DFT results

## cubic Hf3N4 (I-43d), +1.2% uniaxial deformation along [111]
PET-OMat-S (machine-learned potential) results
strain energy: 1.225 meV atom⁻¹
uniaxial stress (+ tensile, − compressive): 3.030 GPa

## HfRh4In2Si (P4/mmm), under biaxial strain of +2% in the (001) plane
r2SCAN results
remark: doubtful
strain energy: 6.767 meV atom⁻¹

## WNi4Al3 (I4/mmm), +1% uniaxial strain along [001]
EAM (force field) results
strain energy: 0.173 meV atom⁻¹
uniaxial stress (+ tensile, − compressive): 0.412 GPa

## ScSiSe3 (R-3), under biaxial strain of +4.5% in the (0001) plane
rev-vdW-DF2 results
strain energy: 32.49 meV atom⁻¹
direction-averaged in-plane stress σip (positive for tension): 4.596 GPa